vanadium pentabromide (VBr₅) (space group Pmmn, orthorhombic) was studied in HSE, where its calculated direct band gap equals 1.62 eV.
Within HSE, orthorhombic monobasic potassium phosphate is found to have a calculated direct band gap of 7.25 eV, a volumetric mass density of 2.25 g/cm³ and an energy relative to the most stable decomposition products of -18 meV/atom. When KH2PO4 (I-42d) is measured, the band gap is 6.95 eV (298 K). When KH2PO4 (phase not stated) is measured, the density is 2.338 g/cm³ (tetragonal).
CsCaBi (space group P4/nmm) was studied in r2SCAN+rVV10, where its calculated direct band gap equals 1.71 eV.
NiSi(OH)₆ (space group R3, rhombohedral) was studied in r2SCAN+U+rVV10, where its calculated direct band gap equals 4.99 eV.
Within HSE, SrZnOSe (space group P6₃mc, hexagonal) is found to have a calculated direct band gap of 3.19 eV.
Within r²SCAN, KMnSb (space group P4/nmm, tetragonal) is found to have a calculated direct band gap of 1.27 eV.
Within HSEsol, KTaS₃ (space group P6₃mc, hexagonal) is found to have a calculated direct band gap of 0.66 eV, a volumetric mass density of 4.21 g/cm³ and an energy relative to the most stable decomposition products of 46 meV/atom.
Within r2SCAN+U, BiMnO(AsO4) (space group P-1) is found to have a calculated direct band gap of 2.83 eV.
CsAtF (space group I4/mmm, tetragonal) was studied in HSE, where its calculated direct band gap equals 2.34 eV.
Within GGA-PBE, LiCa₂MnH₆ (space group Fm-3m, cubic) is found to have a calculated direct band gap of 1.17 eV.
Dy₃ScS₆ (space group R-3, rhombohedral) was studied in r²SCAN (remark: 4f levels left out), where its calculated direct band gap equals 2.84 eV.
Within HSE, ScInN₂ (space group Pna2₁, orthorhombic) is found to have a calculated direct band gap of 3.35 eV.
Cs₂NaLaSb₂ (space group Ibam, orthorhombic) was studied in r²SCAN, where its calculated direct band gap equals 1.43 eV.
melilite-type Sr₂MgGe₂O₇ was studied in r2SCANh, where its calculated direct band gap equals 5.41 eV, its volumetric mass density equals 4.29 g/cm³ and its energy relative to the most stable decomposition products equals -10 meV/atom.
CsBiAlF₇ (space group P3, trigonal) was studied in r²SCAN, where its calculated direct band gap equals 5.83 eV and its bandgap calculated with spin–orbit coupling (SOC) equals 4.63 eV.
Within HSE, CuOsF₆ (space group P-1, triclinic) is found to have a calculated direct band gap of 1.90 eV and a volumetric mass density of 5.54 g/cm³.
tetragonal Sr₂ZnMoO₆ was studied in r2SCANh, where its calculated direct band gap equals 3.65 eV, its volumetric mass density equals 5.83 g/cm³ and its energy relative to the most stable decomposition products equals 4 meV/atom.
Li₂B₂Se₅ (space group C2/c, monoclinic) was studied in HSE, where its calculated direct band gap equals 2.71 eV.
Within r²SCAN, Cu3Ga4AlO12 (space group R3) is found to have a calculated direct band gap of 1.29 eV.
Within HSE, RbLiCd3S4 (space group R3m) is found to have a calculated direct band gap of 2.36 eV.
Within r²SCAN, NiV₂Se₄ (space group C2/m, monoclinic) is found to have a calculated direct band gap of 0.40 eV.
BaFeH₈ (space group P4/nmm, tetragonal) was studied in HSE, where its calculated direct band gap equals 3.89 eV.
CsLaF4 (space group P4/mmm) was studied in r2SCAN+rVV10, where its calculated direct band gap equals 6.59 eV.
Within HSE, HoAgSe2 (space group R3m) (remark: 4f levels left out) is found to have a calculated direct band gap of 2.62 eV.
magnesium tetrahydridoborate (Mg(BH₄)₂) (space group P-3m1, trigonal) was studied in HSE, where its calculated direct band gap equals 5.97 eV.
Ba2ThO4 (space group I4/mmm) was studied in r²SCAN, where its calculated direct band gap equals 3.48 eV.
Within GGA-PBE, Pb₃IF₅ (space group Cmcm, orthorhombic) is found to have a calculated direct band gap of 2.86 eV.
Within r2SCAN+U, Bi₂CoO₆ (space group P-31m, trigonal) is found to have a calculated direct band gap of 0.31 eV.
TlIF₆ (space group P1, triclinic) was studied in r²SCAN, where its calculated direct band gap equals 4.56 eV.
Sc₃RhO₆ (space group R-3, rhombohedral) was studied in r2SCAN+rVV10, where its calculated direct band gap equals 2.28 eV.
RbMgAlF6 (space group P4mm) was studied in HSE, where its calculated direct band gap equals 8.66 eV, its volumetric mass density equals 3.27 g/cm³ and its energy relative to the most stable decomposition products equals 83 meV/atom.
RbZn₄SbAs₂ (space group P4/mmm, tetragonal) was studied in HSE, where its calculated direct band gap equals 0.36 eV.